hydrogen interstitial (H_i) in a-In-Hf-Zn-O with In:Hf:Zn = 3:1:2, 145-atom sample no. 1, Fermi level at the conduction band minimum, against ½H2 by DD-PBE0 (remark: a learned potential made the glass; not checked against measurements) => formation energy at the most stable site in charge state +1 -0.47 eV, most-stable-site formation energy (charge -1, only hydridic H counted at -1) -0.21 eV, formation energy of the charge -1 defect at its most stable site as an OH group with two electrons trapped alongside -0.99 eV
interstitial H in amorphous In-Sn oxide (In:Sn = 5:1), 155-atom sample no. 5, Fermi level at the conduction band minimum, against ½H2 by hybrid DFT (HSE06) (remark: a learned potential made the glass; not checked against measurements) => formation energy at the most stable site in charge state +1 -1.70 eV, most-stable-site formation energy (charge -1, only hydridic H counted at -1) 1.57 eV, formation energy of the charge -1 defect at its most stable site as an OH group with two electrons trapped alongside 0.85 eV
interstitial H in amorphous In-Sn-Zn oxide (In:Sn:Zn = 3:1:2), 145-atom sample no. 1, Fermi level at the conduction band minimum, against ½H2 by HISS (remark: a learned potential made the glass; not checked against measurements) => formation energy at the most stable site in charge state +1 -0.97 eV
interstitial H in amorphous In-W-Zn oxide (In:W:Zn = 3:1:2), 155-atom sample no. 2, Fermi level at the conduction band minimum, against ½H2 by DD-PBE0 (remark: a learned potential made the glass; not checked against measurements; includes a lasting rearrangement of the glass) => formation energy of the charge -1 defect at its most stable site as an OH group with two electrons trapped alongside -1.36 eV
hydrogen interstitial (H_i) in a-In-Ga-Mg-O with In:Ga:Mg = 1:1:1, 154-atom sample no. 3, Fermi level at the conduction band minimum, against ½H2 by HSE06 (relaxed in HSE06) (remark: a learned potential made the glass; not checked against measurements) => formation energy at the most stable site in charge state +1 -0.60 eV, most-stable-site formation energy (charge -1, only hydridic H counted at -1) 0.44 eV
H interstitial in an amorphous In-Ge mixed oxide (In:Ge = 5:1 by moles of metal), 155-atom sample no. 6, Fermi level at the conduction band minimum, against ½H2 by HSE06 (relaxed in HSE06) (remark: a learned potential made the glass; not checked against measurements) => formation energy at the most stable site in charge state +1 -1.39 eV, most-stable-site formation energy (charge -1, only hydridic H counted at -1) 1.07 eV
interstitial H in a-InGaZnO4 at a reduced density of 4.75 g/cm³, 168-atom sample no. 7, Fermi level at the conduction band minimum, against ½H2 by HSE06 (relaxed in HSE06) (remark: a learned potential made the glass; not checked against measurements; includes a lasting rearrangement of the glass) => formation energy of the charge -1 defect at its most stable site as an OH group with two electrons trapped alongside -0.97 eV
H interstitial in an amorphous In-W mixed oxide (In:W = 5:1 by moles of metal), mean over samples, Fermi level at the conduction band minimum, against ½H2 by hybrid DFT (HSE06) (remark: a learned potential made the glass; not checked against measurements; single trapped electrons weren't searched, and may be lower in hybrids) => formation energy at the most stable site in charge state +1 -0.93 eV, most-stable-site formation energy (charge -1, only hydridic H counted at -1) 0.42 eV
hydrogen interstitial (H_i) in a-In-Ga-Zn-O with In:Ga:Zn = 1:2:1, 171-atom sample no. 6, Fermi level at the conduction band minimum, against ½H2 by DD-PBE0 (remark: a learned potential made the glass; not checked against measurements) => formation energy at the most stable site in charge state +1 -0.40 eV, most-stable-site formation energy (charge -1, only hydridic H counted at -1) 0.24 eV
H_i in a-InGaSnZnO (In:Ga:Sn:Zn = 2:1:1:2), 145-atom sample no. 3, Fermi level at the conduction band minimum, against ½H2 by DD-PBE0 (remark: a learned potential made the glass; not checked against measurements) => formation energy at the most stable site in charge state +1 -0.63 eV, most-stable-site formation energy (charge -1, only hydridic H counted at -1) 0.17 eV
H interstitial in an amorphous In-Ti mixed oxide (In:Ti = 5:1 by moles of metal), 155-atom sample no. 4, Fermi level at the conduction band minimum, against ½H2 by DFT (r2SCAN) (remark: a learned potential made the glass; not checked against measurements) => formation energy at the most stable site in charge state +1 -0.89 eV, most-stable-site formation energy (charge -1, only hydridic H counted at -1) 0.93 eV
H interstitial in an amorphous Sn-Zn mixed oxide (Sn:Zn = 1:2 by moles of metal), 154-atom sample no. 4, Fermi level at the conduction band minimum, against ½H2 by DFT (r2SCAN) (remark: a learned potential made the glass; not checked against measurements; includes a lasting rearrangement of the glass) => formation energy of the charge -1 defect at its most stable site as an OH group with two electrons trapped alongside 0.49 eV